DFT results

Compound, Case, Theory, Remark, Result
amorphous In-Ga-Zn oxide (In:Ga:Zn = 4:1:1), "O atom (bonded to 3 In and 1 Zn; 2.62 Å from the defect) at an O vacancy holding one H (charge -1; as H on metal; the missing O was bonded to 3 In and 1 Zn; nearest metals Zn at 1.6 Å, In at 2.1 Å, In at 2.2 Å, In at 3.6 Å and In at 3.7 Å)", r2SCAN meta-GGA, "such values missed their lab check; a learned potential made the glass; it may ionize in a larger cell; metals trap two of the electrons, and in HSE06 such forms are almost never as stable as charge +1; includes a lasting rearrangement of the glass; the sign means little, as η is near 1", C_Q(¹⁷O) 2.19 MHz; quadrupolar asymmetry 0.93
a-In–Ga–Zn–O with cation ratio In:Ga:Zn = 1:1:2, "O atom (bonded to 1 Ga and 2 Zn; 3.21 Å from the defect) at an O vacancy (charge 0; the missing O was bonded to 2 In and 2 Zn; nearest metals Zn at 1.7 Å, In at 1.7 Å, In at 2.3 Å, Zn at 3.0 Å and Ga at 3.5 Å)", r2SCAN meta-GGA, such values missed their lab check; a learned potential made the glass; the structure isn't a minimum in HSE06, C_Q(¹⁷O) 4.89 MHz; quadrupolar asymmetry 0.45
amorphous In₂O₃, "O atom (bonded to 4 In; 3.44 Å from the defect) at an O vacancy (charge 0; the missing O was bonded to 4 In; nearest metals In at 1.6 Å, In at 1.8 Å, In at 2.2 Å, In at 2.5 Å and In at 3.6 Å)", r2SCAN meta-GGA, such values missed their lab check; a learned potential made the glass, C_Q(¹⁷O) -1.96 MHz; quadrupolar asymmetry 0.74
amorphous InGaZnO4, "O atom (bonded to 2 Ga and 1 Zn at 1.84 to 1.98 Å) (the higher in coupling of 2 such), defect-free, quenched sample 7", HSE06 on r2SCAN geometries, such values missed their lab check; a learned potential made the glass, C_Q(¹⁷O) 6.27 MHz
a-In–Ga–Zn–O with cation ratio In:Ga:Zn = 3:1:2, "O atom (bonded to 2 In and 1 Zn; 3.34 Å from the defect) at interstitial H (charge -1; as a hydroxyl; nearest metals Zn at 2.3 Å, Zn at 2.5 Å, In at 2.8 Å, In at 2.8 Å and Zn at 2.9 Å)", r2SCAN meta-GGA, "such values missed their lab check; a learned potential made the glass; it may ionize in a larger cell; metals trap two of the electrons, and in HSE06 such forms are almost never as stable as charge +1", C_Q(¹⁷O) -2.41 MHz; quadrupolar asymmetry 0.26
amorphous In-Ga-Zn oxide (In:Ga:Zn = 1:4:1), "O atom (bonded to 2 In and 1 Ga at 1.89 to 2.20 Å), defect-free, quenched sample 2", HSE06 on r2SCAN geometries, such values missed their lab check; a learned potential made the glass, C_Q(¹⁷O) 5.39 MHz
a-In–Ga–Zn–O with cation ratio In:Ga:Zn = 3:1:1, "O atom (bonded to 2 In and 1 Ga at 1.82 to 2.23 Å), sample 4, generated by quenching, no defect introduced", r2SCAN meta-GGA, "such values missed their lab check; a learned potential made the glass; the sign means little, as η is near 1", C_Q(¹⁷O) 3.09 MHz; quadrupolar asymmetry 0.93
a-In–Ga–Zn–O with cation ratio In:Ga:Zn = 1:1:4, "O atom (bonded to 4 Zn at 1.93 to 2.08 Å), sample 1, generated by quenching, no defect introduced", r2SCAN with semicore states, such values missed their lab check; a learned potential made the glass, C_Q(¹⁷O) -0.95 MHz
amorphous In-Ga oxide (In:Ga = 1:1), "O atom (bonded to 2 In and 1 Ga; 3.15 Å from the defect) at an O vacancy holding two H (charge +2; as one H on metal and a hydroxyl; the missing O was bonded to 1 In and 2 Ga; nearest metals Ga at 1.6 Å, In at 2.1 Å, Ga at 2.7 Å, Ga at 3.0 Å and In at 3.2 Å)", HSE06 on r2SCAN geometries, "such values missed their lab check; a learned potential made the glass; the sign means little, as η is near 1", C_Q(¹⁷O) 4.41 MHz
amorphous Ga-Zn oxide (Ga:Zn = 1:2), "O atom (bonded to 1 Ga and 2 Zn at 1.84 to 1.99 Å), defect-free, quenched sample 1", HSE06 on r2SCAN geometries, such values missed their lab check; a learned potential made the glass, C_Q(¹⁷O) 3.74 MHz
a-In–Ga–Zn–O with cation ratio In:Ga:Zn = 4:2:3, "O atom (bonded to 2 In and 2 Ga at 1.85 to 2.29 Å), sample 4, generated by quenching, no defect introduced", HSE06 on r2SCAN geometries, such values missed their lab check; a learned potential made the glass, C_Q(¹⁷O) 3.04 MHz
a-In–Ga–Zn–O with cation ratio In:Ga:Zn = 2:2:1, "O atom (bonded to 1 In, 2 Ga and 1 Zn at 1.88 to 2.10 Å), sample 7, generated by quenching, no defect introduced", r2SCAN with semicore states, such values missed their lab check; a learned potential made the glass, C_Q(¹⁷O) 3.96 MHz
amorphous In-Ga-Zn oxide (In:Ga:Zn = 1:3:2), "O atom (bonded to 1 In, 1 Ga and 1 Zn; 2.98 Å from the defect) at an O vacancy holding one H (charge -1; as H on metal; the missing O was bonded to 2 In and 1 Ga; nearest metals In at 1.4 Å, In at 1.8 Å, Ga at 2.3 Å, Zn at 3.4 Å and Zn at 3.4 Å)", LAK on r2SCAN geometries, "such values missed their lab check; a learned potential made the glass; metals trap two of the electrons, and in HSE06 such forms are almost never as stable as charge +1", C_Q(¹⁷O) -4.32 MHz
a-In–Ga–Zn–O with cation ratio In:Ga:Zn = 10:1:1, "O atom (bonded to 3 In; to 4 In without the defect; 3.90 Å from the defect) at an O vacancy holding one H (charge -1; as H on metal; the missing O was bonded to 2 In and 1 Ga; nearest metals Ga at 2.0 Å, In at 2.7 Å, In at 3.0 Å, In at 3.1 Å and In at 3.4 Å)", r2SCAN meta-GGA, "such values missed their lab check; a learned potential made the glass; it may ionize in a larger cell; metals trap two of the electrons, and in HSE06 such forms are almost never as stable as charge +1; includes a lasting rearrangement of the glass", C_Q(¹⁷O) 6.29 MHz; quadrupolar asymmetry 0.63
a-In–Ga–Zn–O with cation ratio In:Ga:Zn = 2:1:1, "O atom (bonded to 1 Ga and 2 Zn; 3.38 Å from the defect) at an O vacancy holding one H (charge -1; as H on metal; the missing O was bonded to 1 In and 2 Ga; nearest metals Ga at 1.9 Å, In at 2.0 Å, Ga at 2.7 Å, Zn at 3.1 Å and Zn at 3.3 Å)", r2SCAN meta-GGA, "such values missed their lab check; a learned potential made the glass; it may ionize in a larger cell; metals trap two of the electrons, and in HSE06 such forms are almost never as stable as charge +1", C_Q(¹⁷O) 4.84 MHz; quadrupolar asymmetry 0.38
a-In–Ga–Zn–O with cation ratio In:Ga:Zn = 2:3:1, "O atom (bonded to 3 Ga; 3.09 Å from the defect) at an O vacancy (charge +2; the missing O was bonded to 1 In and 2 Ga; nearest metals In at 2.1 Å, Ga at 2.3 Å, Ga at 2.5 Å, Ga at 2.6 Å and Ga at 3.5 Å)", LAK on r2SCAN geometries, such values missed their lab check; a learned potential made the glass, C_Q(¹⁷O) 4.82 MHz
amorphous In-Ga oxide (In:Ga = 2:1), "O atom (bonded to 2 In and 1 Ga; 2.67 Å from the defect) at interstitial H (charge +1; as a hydroxyl; nearest metals Ga at 2.4 Å, In at 2.4 Å, Ga at 2.6 Å, Ga at 2.6 Å and In at 2.8 Å)", r2SCAN meta-GGA, such values missed their lab check; a learned potential made the glass; includes a lasting rearrangement of the glass, C_Q(¹⁷O) 4.11 MHz; quadrupolar asymmetry 0.16
amorphous In-Ga oxide (In:Ga = 3:1), "O atom (bonded to 4 In at 2.12 to 2.34 Å), defect-free, quenched sample 1", r2SCAN meta-GGA, such values missed their lab check; a learned potential made the glass, C_Q(¹⁷O) 2.06 MHz; quadrupolar asymmetry 0.52
amorphous In-Zn-O with In:Zn = 1:3, "O atom (bonded to 3 In and 2 Zn at 2.04 to 2.56 Å), sample 4, generated by quenching, no defect introduced", r2SCAN with semicore states, such values missed their lab check; a learned potential made the glass, C_Q(¹⁷O) 1.07 MHz
amorphous In-Ga-Zn oxide (In:Ga:Zn = 3:2:1), "O atom (bonded to 3 In and 1 Zn; 3.97 Å from the defect) at an O vacancy holding one H (charge -1; as H on metal; the missing O was bonded to 3 In and 1 Ga; nearest metals Ga at 2.0 Å, In at 2.3 Å, In at 2.3 Å, In at 2.8 Å and Zn at 3.5 Å)", HSE06 on r2SCAN geometries, "such values missed their lab check; a learned potential made the glass; it may ionize in a larger cell; metals trap two of the electrons, and in HSE06 such forms are almost never as stable as charge +1; includes a lasting rearrangement of the glass", C_Q(¹⁷O) 3.56 MHz
amorphous Ga2O3, "O atom (bonded to 4 Ga; 2.77 Å from the defect) at an O vacancy holding one H (charge -1; as H on metal; the missing O was bonded to 3 Ga; nearest metals Ga at 1.6 Å, Ga at 1.6 Å, Ga at 2.1 Å, Ga at 3.3 Å and Ga at 3.4 Å)", LAK on r2SCAN geometries, "such values missed their lab check; a learned potential made the glass; metals trap two of the electrons, and in HSE06 such forms are almost never as stable as charge +1", C_Q(¹⁷O) -2.92 MHz
amorphous In-Zn oxide (In:Zn = 2:1), "O atom (bonded to 2 In and 2 Zn; 2.86 Å from the defect) at an O vacancy holding one H (charge +1; as H on metal; the missing O was bonded to 2 In and 2 Zn; nearest metals In at 2.1 Å, Zn at 2.2 Å, Zn at 2.6 Å, In at 2.6 Å and Zn at 3.3 Å)", r2SCAN meta-GGA, such values missed their lab check; a learned potential made the glass, C_Q(¹⁷O) -1.26 MHz; quadrupolar asymmetry 0.81